Simulation summary

Calculations on orthorhombic TiTa3Mo4 (space group Cmm2) with GGA-PBEsol yield a DOS within ~0.2 eV of EF of 0.911 states/eV per atom.
With PET-OMAD-S+D3(BJ) (machine-learned potential), we obtain for rhombohedral Bi2SSeTe (space group R3m) (remark: without LO-TO splitting) a top zone-centre optical mode of 226 1/cm.